Simulation summary

CoSi4 in I4/mmm, Zn replacing Co (Zn_Co), 1 in 5
functional: HSE
substitution energy: 4.08 eV

LiSc2NbN4 in Fmm2, C replacing N (C_N) (next to 1 Li, 1 Nb and 4 Sc), 1 in 16
functional: HSE
substitution energy: 4.50 eV